Simulation summary

r2SCAN+rVV10 gives the lithium magnesium fluoride Li2MgF4 (Cmmm, No. 65) (NSP calculation) a D_calc of 2.73 g/cm³ and a cohesive energy per atom of 4.64 eV atom⁻¹.
r2SCAN+rVV10 predicts that CrTiBr6 (P-31c) has a D_calc of 4.36 g/cm³, a formation energy ΔEcp relative to the most competing phases of 5 meV per atom and a cohesive energy per atom of 3.45 eV atom⁻¹.
In experiments on PtSb2 (Pa-3), the density is 10.91 g/cm³ (geversite, from X-ray cell). r2SCAN gives pyrite-type PtSb2 (Pa-3) a D_calc of 10.59 g/cm³, a formation energy ΔEcp relative to the most competing phases of -183 meV per atom, a cohesive energy per atom of 4.12 eV atom⁻¹ and a density of states at the Fermi level of 0.05 per eV per atom.
Measurements on NH4H2PO2 (Cmme) find a density of 1.634 g/cm³ (298 K). r2SCAN+D4 gives NH4H2PO2 (Cmme) a D_calc of 1.69 g/cm³ and a formation energy ΔEcp relative to the most competing phases of 20 meV per atom.
r2SCAN predicts that the Y-Ni-Sn compound YNi4Sn (P6/mmm, No. 191) has a D_calc of 8.07 g/cm³, a formation energy ΔEcp relative to the most competing phases of 43 meV per atom, a cohesive energy per atom of 4.66 eV atom⁻¹ and a density of states at the Fermi level of 0.75 per eV per atom.
r2SCAN predicts that the Ti-Nb-Bi compound Ti2NbBi (P4/mmm, No. 123) has a D_calc of 8.72 g/cm³, a cohesive energy per atom of 4.69 eV atom⁻¹ and a density of states at the Fermi level of 0.74 per eV per atom.
Experimentally, Dy2O3 (Ia-3) has a density of 8.16 g/cm³. r2SCAN gives the dysprosium oxide Dy2O3 (P6322, No. 182) a D_calc of 8.15 g/cm³ and a formation energy ΔEcp relative to the most competing phases of 422 meV per atom.
r2SCAN predicts that BaSrTiO4 (C2/m) has a D_calc of 4.83 g/cm³, a formation energy ΔEcp relative to the most competing phases of 43 meV per atom and a cohesive energy per atom of 6.11 eV atom⁻¹.
r2SCAN gives the potassium iridium zinc phosphide K2Ir3ZnP4 (C222, No. 21) (NSP calculation) a D_calc of 6.90 g/cm³, a cohesive energy per atom of 4.35 eV atom⁻¹ and a density of states at the Fermi level of 0.41 per eV per atom.
r2SCAN predicts that the magnesium hafnium oxide MgHfO3 (R3c, No. 161) has a D_calc of 7.33 g/cm³, a formation energy ΔEcp relative to the most competing phases of 32 meV per atom and a cohesive energy per atom of 6.76 eV atom⁻¹.
r2SCAN+rVV10 predicts that the Li-Hf-Pt-Tl compound LiHfPtTl (F-43m, No. 216) has a D_calc of 14.20 g/cm³, a formation energy ΔEcp relative to the most competing phases of 143 meV per atom and a cohesive energy per atom of 4.78 eV atom⁻¹.
r2SCAN predicts that the terbium gold germanide Tb2AuGe6 (Amm2, No. 38) has a D_calc of 8.56 g/cm³, a formation energy ΔEcp relative to the most competing phases of 144 meV per atom and a density of states at the Fermi level of 0.27 per eV per atom.
r2SCAN+rVV10 predicts that K2Ni2Te2F (I4/mmm) has a D_calc of 4.78 g/cm³, a formation energy ΔEcp relative to the most competing phases of 349 meV per atom, a cohesive energy per atom of 3.38 eV atom⁻¹ and a density of states at the Fermi level of 0.17 per eV per atom.
r2SCAN predicts that the Y-Co-Al compound YCo4Al (Cmmm, No. 65) has a D_calc of 6.68 g/cm³, a formation energy ΔEcp relative to the most competing phases of 31 meV per atom, a cohesive energy per atom of 4.67 eV atom⁻¹ and a density of states at the Fermi level of 0.52 per eV per atom.
r2SCAN predicts that SrLaMgTaO6 (C2/m, No. 12) has a D_calc of 6.91 g/cm³, a formation energy ΔEcp relative to the most competing phases of 5 meV per atom and a cohesive energy per atom of 6.64 eV atom⁻¹.
r2SCAN gives the potassium silver oxide K2Ag4O3 (Imma, No. 74) a D_calc of 4.93 g/cm³, a formation energy ΔEcp relative to the most competing phases of 51 meV per atom and a cohesive energy per atom of 3.01 eV atom⁻¹.